First-principles data

rev-vdW-DF2 gives Sc(MeCp)3 adsorbed on Al/Sc-terminated Al3Sc(111) precovered with 6.9 H per nm² (in-plane cell area 2.03 nm²) (remark: this method missed its lab check on clean surfaces; the surface itself rearranges; the search may have missed a lower arrangement of the layer) an adsorption energy (negative values indicate binding) of -1.17 eV and an adsorption energy difference from the bare surface (positive if weaker) of 0.46 eV.
HSE06-D3//r2SCAN+rVV10 predicts that ZnMe2 adsorbed on bare monoclinic HfO2(-111) (coverage 0.76 × 10¹⁴ cm⁻², molecular state) (remark: not checked against measurements) has an E_ads (negative for stable adsorption) of -1.30 eV.